Simulation summary

When an isolated neutral S–Pd atom pair (lowest state found, impact parameter b = 0, vs. Ecm) is calculated with scalar-relativistic ωB97M-V (remark: not checked against measurements), the distance of closest approach (at 1000 eV) is 0.551 Å and the distance of closest approach (at 3000 eV) is 0.377 Å.
We ran scalar-relativistic MP2 on the S–S pair (neutral atoms, isolated) (lowest state found, impact parameter b = 0, vs. Ecm) (remark: not checked against measurements) and found that its distance of closest approach (at 1000 eV) is 0.4286 Å and its distance of closest approach (at 3000 eV) is 0.2636 Å.
When an isolated neutral N–Rb atom pair (lowest state found, impact parameter b = 0, vs. Ecm) is calculated with scalar-relativistic r2SCAN (remark: not checked against measurements), the distance of closest approach (at 1000 eV) is 0.4079 Å and the distance of closest approach (at 3000 eV) is 0.2601 Å.
When an isolated neutral Cl–Bi atom pair (lowest state found, impact parameter b = 0, vs. Ecm) is calculated with scalar-relativistic LDA (remark: not checked against measurements; lacks spin-orbit coupling, which matters here), the distance of closest approach (at 1 eV) is 1.851 Å, the distance of closest approach (at 3 eV) is 1.784 Å, the distance of closest approach (at 10 eV) is 1.635 Å, the distance of closest approach (at 30 eV) is 1.424 Å and the distance of closest approach (at 100 eV) is 1.136 Å.
We ran scalar-relativistic MP2 on an isolated neutral Ne–P atom pair (lowest state found, impact parameter b = 0, vs. Ecm) (remark: not checked against measurements) and found that its distance of closest approach (at 1 eV) is 2.165 Å, its distance of closest approach (at 3 eV) is 1.799 Å, its distance of closest approach (at 10 eV) is 1.293 Å, its distance of closest approach (at 30 eV) is 1.016 Å, its distance of closest approach (at 100 eV) is 0.774 Å and its distance of closest approach (at 300 eV) is 0.572 Å.
When an isolated neutral Ar–Nb atom pair (lowest state found, impact parameter b = 0, vs. Ecm) is calculated with scalar-relativistic MP2 (remark: not checked against measurements), the distance of closest approach (at 1 eV) is 2.166 Å, the distance of closest approach (at 3 eV) is 1.941 Å, the distance of closest approach (at 10 eV) is 1.657 Å, the distance of closest approach (at 30 eV) is 1.368 Å, the distance of closest approach (at 100 eV) is 1.060 Å and the distance of closest approach (at 300 eV) is 0.808 Å.
We ran scalar-relativistic MP2 on an isolated neutral Ga–Kr atom pair (lowest state found, impact parameter b = 0, vs. Ecm) (remark: not checked against measurements) and found that its distance of closest approach (at 1 eV) is 2.370 Å, its distance of closest approach (at 3 eV) is 2.035 Å, its distance of closest approach (at 10 eV) is 1.677 Å, its distance of closest approach (at 30 eV) is 1.374 Å, its distance of closest approach (at 100 eV) is 1.062 Å and its distance of closest approach (at 300 eV) is 0.818 Å.
When an isolated neutral Al–Rh atom pair (lowest state found, impact parameter b = 0, vs. Ecm) is calculated with scalar-relativistic ωB97M-V (remark: not checked against measurements), the distance of closest approach (at 1000 eV) is 0.518 Å and the distance of closest approach (at 3000 eV) is 0.348 Å.
When an isolated neutral Co–Ge atom pair (lowest state found, impact parameter b = 0, vs. Ecm) is calculated with scalar-relativistic CCSD(T) (remark: not checked against measurements; less sure, as one determinant describes the pair poorly), the distance of closest approach (at 1 eV) is 1.688 Å and the distance of closest approach (at 100 eV) is 0.993 Å.
We ran scalar-relativistic PBE0 on an isolated neutral Kr–I atom pair (lowest state found, impact parameter b = 0, vs. Ecm) (remark: not checked against measurements) and found that its distance of closest approach (at 1000 eV) is 0.693 Å and its distance of closest approach (at 3000 eV) is 0.4853 Å.
We ran scalar-relativistic r2SCAN on an isolated neutral Mn–W atom pair (lowest state found, impact parameter b = 0, vs. Ecm) (remark: not checked against measurements; lacks spin-orbit coupling, which matters here) and found that its distance of closest approach (at 1 eV) is 1.647 Å, its distance of closest approach (at 3 eV) is 1.555 Å, its distance of closest approach (at 10 eV) is 1.411 Å, its distance of closest approach (at 30 eV) is 1.246 Å and its distance of closest approach (at 100 eV) is 1.036 Å.
We ran scalar-relativistic Hartree-Fock on an isolated neutral Ar–Cd atom pair (lowest state found, impact parameter b = 0, vs. Ecm) (remark: not checked against measurements) and found that its distance of closest approach (at 1 eV) is 2.572 Å, its distance of closest approach (at 3 eV) is 2.135 Å, its distance of closest approach (at 10 eV) is 1.734 Å, its distance of closest approach (at 30 eV) is 1.411 Å, its distance of closest approach (at 100 eV) is 1.076 Å and its distance of closest approach (at 300 eV) is 0.819 Å.
We ran scalar-relativistic Hartree-Fock on an isolated pair of neutral Ga and I atoms (lowest electronic state found, head-on collision, by centre-of-mass energy) (remark: not checked against measurements) and found that its distance of closest approach (at 1000 eV) is 0.654 Å and its distance of closest approach (at 3000 eV) is 0.4644 Å.
We ran scalar-relativistic PBE0 on an isolated neutral Se–In atom pair (lowest state found, impact parameter b = 0, vs. Ecm) (remark: not checked against measurements) and found that its distance of closest approach (at 1000 eV) is 0.658 Å and its distance of closest approach (at 3000 eV) is 0.4678 Å.
We ran scalar-relativistic r2SCAN on an isolated neutral As–Sn atom pair (lowest state found, impact parameter b = 0, vs. Ecm) (remark: not checked against measurements) and found that its distance of closest approach (at 1000 eV) is 0.655 Å and its distance of closest approach (at 3000 eV) is 0.4662 Å.
We ran scalar-relativistic r2SCAN on an isolated neutral Y–Ag atom pair (lowest state found, impact parameter b = 0, vs. Ecm) (remark: not checked against measurements) and found that its distance of closest approach (at 1 eV) is 2.049 Å, its distance of closest approach (at 3 eV) is 1.916 Å, its distance of closest approach (at 10 eV) is 1.683 Å, its distance of closest approach (at 30 eV) is 1.432 Å, its distance of closest approach (at 100 eV) is 1.153 Å and its distance of closest approach (at 300 eV) is 0.917 Å.
When an isolated neutral Na–Ga atom pair (lowest state found, impact parameter b = 0, vs. Ecm) is calculated with scalar-relativistic LDA (remark: not checked against measurements), the distance of closest approach (at 1000 eV) is 0.4372 Å and the distance of closest approach (at 3000 eV) is 0.2883 Å.
When an isolated neutral Cr–Sn atom pair (lowest state found, impact parameter b = 0, vs. Ecm) is calculated with scalar-relativistic CCSD(T) (remark: not checked against measurements), the distance of closest approach (at 1 eV) is 2.029 Å, the distance of closest approach (at 3 eV) is 1.882 Å, the distance of closest approach (at 10 eV) is 1.650 Å, the distance of closest approach (at 30 eV) is 1.404 Å, the distance of closest approach (at 100 eV) is 1.116 Å and the distance of closest approach (at 300 eV) is 0.848 Å.
When an isolated neutral Ir–Pt atom pair (lowest state found, impact parameter b = 0, vs. Ecm) is calculated with scalar-relativistic LDA (remark: not checked against measurements), the distance of closest approach (at 1000 eV) is 0.778 Å and the distance of closest approach (at 3000 eV) is 0.589 Å.
When an isolated neutral Al–Sb atom pair (lowest state found, impact parameter b = 0, vs. Ecm) is calculated with scalar-relativistic MP2 (remark: not checked against measurements; the basis may hold a barely bound electron too tightly), the distance of closest approach (at 3000 eV) is 0.3648 Å.
We ran scalar-relativistic PBE0 on an isolated neutral Y–Pt atom pair (lowest state found, impact parameter b = 0, vs. Ecm) (remark: not checked against measurements) and found that its distance of closest approach (at 300 eV) is 0.953 Å, its distance of closest approach (at 1000 eV) is 0.716 Å and its distance of closest approach (at 3000 eV) is 0.524 Å.
When an isolated neutral C–Ta atom pair (lowest state found, impact parameter b = 0, vs. Ecm) is calculated with scalar-relativistic r2SCAN (remark: not checked against measurements), the distance of closest approach (at 300 eV) is 0.636 Å, the distance of closest approach (at 1000 eV) is 0.4368 Å and the distance of closest approach (at 3000 eV) is 0.2902 Å.
When an isolated neutral Cr–Pt atom pair (lowest state found, impact parameter b = 0, vs. Ecm) is calculated with scalar-relativistic MP2 (remark: not checked against measurements), the distance of closest approach (at 300 eV) is 0.856 Å, the distance of closest approach (at 1000 eV) is 0.643 Å and the distance of closest approach (at 3000 eV) is 0.463 Å.
When an isolated neutral Na–Pb atom pair (lowest state found, impact parameter b = 0, vs. Ecm) is calculated with scalar-relativistic Hartree-Fock (remark: not checked against measurements; lacks spin-orbit coupling, which matters here), the distance of closest approach (at 1 eV) is 2.191 Å, the distance of closest approach (at 3 eV) is 1.970 Å, the distance of closest approach (at 10 eV) is 1.641 Å, the distance of closest approach (at 30 eV) is 1.338 Å and the distance of closest approach (at 100 eV) is 1.047 Å.